DFT results

| Compound | Symmetry | System | Functional | Frequency ω at which the normalized cumulative κL of 100 nm grains reaches 50% [cm^-1] | Frequency ω at which the normalized cumulative κL of 100 nm grains reaches 90% [cm^-1] |
|---|---|---|---|---|---|
| triclinic MgMn2GaO6 (magnesium manganese gallium oxide) | P1, triclinic | 600 K | r2SCAN+U | 106 | 279 |
| monoclinic LiYO2 | - | 600 K | r2SCAN | 84 | 285 |
| Cu2BeSiS4 | I-42m | at 300 K | r2SCAN | 79 | 181 |
| Cu2MnSiS4 | I-42m | at 600 K | r2SCAN | 48 | 98 |